CuHf2O5 (P21/c) was studied in r2SCAN, where its net spin moment equals 0.00 μB/atom.
Cu1 Ni4 Si3 Sr1 (Cmcm) (double counting: fixed, bands: r2scan, kelvin: 600) was studied in r²SCAN+DMFT at 600 K with a fixed double counting, paramagnetic, where its DMFT gap in the paramagnetic phase equals 0.0 eV and its effective mass enhancement from dynamical mean-field theory equals 1.14.
ordered Sc₀.₇₅Al₀.₂₅N (P3m1) was studied in r2SCAN, where its ΔEf equals -1.91 eV atom⁻¹.
Within r2SCAN, C1 Fe1 Y2 (C2/m) (remark: the magnetic order is undecided) is found to have a net spin moment of 0.50 μB/atom.